Calculated properties

Ti4NbCN4 [R-3m], neutral Ti monovacancy (V_Ti) (next to 3 C and 3 N), 40-atom cell | r²SCAN | mean outward relaxation of the nearest neighbours around the defect: 0.078 Å | largest host-atom relaxation distance: 0.111 Å
Ba2Ag3Al4Sn [P-4m2], neutral Ba monovacancy (V_Ba), 30-atom cell | r²SCAN | mean outward relaxation of the nearest neighbours around the defect: -0.058 Å | largest host-atom relaxation distance: 0.176 Å
Ga4Al2PAs5 [P1], neutral As-on-Al antisite defect (As_Al) (site 1 of 2), 24-atom cell | r²SCAN | mean outward relaxation of the nearest neighbours around the defect: 0.132 Å | largest host-atom relaxation distance: 0.194 Å
Sc2TiVO6 [R3], neutral Sc monovacancy (v_Sc) (site 2 of 2), 40-atom cell | r²SCAN (remark: not the ground state) | mean outward relaxation of the nearest neighbours around the defect: 0.178 Å | largest host-atom relaxation distance: 0.249 Å
Sc2InAl2N5 [Imm2], neutral Sc-on-Al antisite defect (Sc_Al) (site 1 of 2), 50-atom cell | HSE | mean outward relaxation of the nearest neighbours around the defect: 0.088 Å | largest host-atom relaxation distance: 0.109 Å
ScCu4P2 [P42/mnm], neutral Sc-on-Cu antisite, 28-atom cell | r²SCAN | mean outward relaxation of the nearest neighbours around the defect: 0.092 Å | largest host-atom relaxation distance: 0.202 Å
CaPd3Ge2 [P63/mmc], neutral Pd vacancy (7-fold site), 36-atom cell | r²SCAN | mean outward relaxation of the nearest neighbours around the defect: -0.174 Å | largest host-atom relaxation distance: 0.288 Å
Sr2Ir5Ge4 [Fmmm], neutral Ir monovacancy (V_Ir) (site 1 of 3), 33-atom cell | r²SCAN | mean outward relaxation of the nearest neighbours around the defect: -0.128 Å | largest host-atom relaxation distance: 0.213 Å
Bi3TeS2 [P-3m1], neutral Bi monovacancy (V_Bi) (next to 6 S), 48-atom cell | r²SCAN+D3(BJ) | mean outward relaxation of the nearest neighbours around the defect: 0.153 Å | largest host-atom relaxation distance: 0.344 Å
Ag10In3SnSb2 [Pm], neutral Ag vacancy (site 1 of 10), 32-atom cell | r²SCAN | mean outward relaxation of the nearest neighbours around the defect: -0.050 Å | largest host-atom relaxation distance: 0.294 Å
Pb5HgTe6 [C2/m], neutral Pb monovacancy (V_Pb) (site 3 of 3), 36-atom cell | GGA-PBEsol (remark: doubtful: the cell's symmetry or starting geometry may have kept it from a lower structure) | mean outward relaxation of the nearest neighbours around the defect: 0.014 Å | largest host-atom relaxation distance: 0.253 Å
Ca2MnSnSe4 [P2/m], neutral Se monovacancy (V_Se) (next to 3 Ca, 1 Mn and 2 Sn), 32-atom cell | HSE | mean outward relaxation of the nearest neighbours around the defect: -0.045 Å | largest host-atom relaxation distance: 0.390 Å